Simulation summary

Task: estimate the r2SCAN+D3(BJ) result for a neutral H vacancy (site 1 of 2) in RbH4VO2F4 (C2/c) (24-atom cell).
Answer: total spin magnetic moment of the cell 3 Bohr magnetons and largest atomic spin magnetic moment 1.578 Bohr magnetons

Task: estimate the r2SCAN meta-GGA result for VSe2H (R3m).
Answer: electron effective mass m* 0.85 m_0

Q: What does HSE06 hybrid DFT give for ordered Cd0.5Zn0.5S(110) surface (Pna21) (10.3 Å thick)?
A: The theoretical minimum direct band gap is 2.663 eV.

Task: estimate the HISS result for a Pb dopant on a Ge site (Pb_Ge) (site 2 of 2) in La5Ge2Sb (Fmmm) (sublattice concentration 1/8).
Answer: D(E) averaged from about 0.4 eV below to about 0.4 eV above EF 0.929 states/eV per atom